Calculated properties

monoclinic Cu2HgSnTe2Se2 (C2) | DFT-r2SCAN | volume: 27.4 Å³ per atom
RbCuHfS$_{3}$ (Cmcm) | DFT-r2SCAN | formation energy: -1.48 eV per atom
Mg$_{2}$Rh$_{4}$GaGe (P4/mmm) | DFT-r2SCAN | volume: 13.8 Å³ per atom
CrNb$_{3}$S$_{6}$ (P6$_{3}$22) | DFT-r2SCAN | shear modulus: 72 GPa | Young's modulus: 170 GPa
K$_{2}$TeSe$_{2}$ (Cmc2$_{1}$) | r2SCAN+rVV10 | bulk modulus: 20 GPa
HfVO$_{4}$ (P2/c) | HSEsol | calculated least direct gap: 2.77 eV | density: 8.13 g/cm³ | energy above competing phases: -2 meV/atom
Sr$_{2}$MnCl$_{6}$ (P2$_{1}$/c) | r2SCAN+U | volume: 25.9 Å³ per atom
Bi5Zr2O12 (C2/m) | r2SCAN+rVV10 | formation energy: -2.00 eV per atom
KAlTe2 (I4/mcm) | r2SCAN+rVV10 | magnetic moment: 0.00 μB per atom
Mg$_{8}$Cd$_{3}$SnS$_{12}$ (P1) | G0W0@r2SCAN | calculated excess of the least direct gap over the band gap by G0W0, before the exciton: 0.35 eV
TaZn8GaSi6Sb16 (I-4), no spin | HSEsol | calculated band gap: 0.55 eV
SrBe$_{2}$N$_{2}$ (I4/mcm) | DFT-HSE06 | calculated band gap: 3.13 eV
Zr$_{2}$PbC MAX phase, (10$\bar{1}$1) slab | DFT-PBEsol | surface energy: 1.77 J/m²
Pb$_{23}$TiSn$_{8}$Te$_{32}$ (Cm) | r2SCAN+rVV10 (remark: the magnetic order is undecided) | largest atomic moment: 1.67 μB | magnetisation: 0.01 T | lead of parallel spins over the best other order: 0.0 meV per magnetic atom
Li$_{4}$P$_{2}$O$_{7}$ (P$\bar{1}$) | DFT-HSE06 | calculated least direct gap: 7.69 eV | density: 2.34 g/cm³ | energy above competing phases: -10 meV/atom
Zr$_{2}$CuGe$_{4}$ (Cmcm) | r2SCAN+rVV10 | elongation of the equilibrium shape: 1.07 | flatness of the equilibrium shape: 1.04 | share of the equilibrium shape on its main form of face: 25 % | mean surface energy of the equilibrium shape: 1.676 J/m² | formation energy of a 5 nm particle: -0.369 eV per atom | sphericity of the equilibrium shape: 0.95